DFT results

formula; symmetry; system; functional; result
InGaSb2; Ima2, no. 46; -; PET-OMAD-S (machine-learned potential); bulk modulus B 43 GPa
Si3GeC2; Cc, no. 9; (001) biaxial strain, ε = -2.4%; CHGNet 0.3.0 (machine-learned potential); "strain energy Es 13.63 meV atom⁻¹; mean in-plane stress (negative in compression) -6.945 GPa"
Bi2Ca4PN; Amm2, no. 38; using the Sr4Bi2PN cell parameters; r²SCAN+SOC; calculated VBM–CBM gap 0.0 eV
Zn3PbSe2Te2; Cm, no. 8; +2.4% biaxial strain in (010), no Poisson relaxation; GGA-PBEsol; "strain energy Es 8.353 meV atom⁻¹; mean in-plane stress (negative in compression) 2.040 GPa"